Calculated properties

Task: estimate the r2SCAN-D4//rev-vdW-DF2 result for solid Tm(C2H12B2N)3(thf) (C2H12B2N has SMILES [BH3-][N+]([BH3-])(C)C) (crystalline molecular solid, P21/c symmetry, primitive-cell Z = 4) (remark: the same calculation in rev-vdW-DF2 missed its lab check on differences between like compounds; melting and decomposition are ignored; this method overstates metal-organics' vapor pressures, on average over tenfold).
Answer: log10 of the vapor pressure in Pa at 25 °C -4.6, log10 of the vapor pressure in Pa at 200 °C 3.6, log10 of the vapor pressure in Pa at 250 °C 5.0, log10 of the vapor pressure in Pa at 300 °C 6.1 and sublimation temperature at 1 Torr vapor pressure 427 K

Task: estimate the r2SCAN+rVV10 result for a loss peak (mostly the O-H stretch of weakly hydrogen-bonded OH bonded to three La; the lower in wavenumber of 2 such) in the infrared difference spectrum (after less before, reacting groups only, field normal to the surface, 20 cm-1 line width) of the step O-H* + O-HfCl3* → (O)2HfCl2* + HCl (earlier: HfCl4 binds at O-H and loses Cl as HCl) on hydroxylated hexagonal La2O3(0001) at a coverage of 10.0 OH per nm² (1.2 nm² per periodic cell) (remark: not checked against measurements; one of several forms of this termination; the product may have lower forms).
Answer: per-cell reduction in infrared intensity IIR, from peak height as a single-line equivalent 26 km/mol

Q: What does HSE06 give for Au(Ge) in diamond-cubic germanium (Fd-3m, #227) (at the measured lattice, charge -2, spin 1/2, about Cs symmetry, nucleus: Ge with 4 Ge at 2.45 to 2.46 Å, 2.45 Å from the atom with the most spin, mean of 2 alike) (remark: sensitive to the k-mesh; the isotropic part lacks core polarization)?
A: The isotropic hyperfine coupling A_iso of the ⁷³Ge nucleus is -8.87 MHz and the uniaxial part (A∥ − A_iso)/2 of the Ge-73 hyperfine tensor is -1.42 MHz.

Task: estimate the HISS result for Si on C's site near the interface of SiO2 on 4H-SiC(11-20) (0.5 Å into the 4H-SiC from interface 1, at a site bonded to 4 Si, Fermi level at the VBM of 4H-SiC, against Si and graphite) (remark: one site in one model; not checked against measurements).
Answer: formation energy of the +2 charge state 1.62 eV and formation energy of the 0 charge state 3.76 eV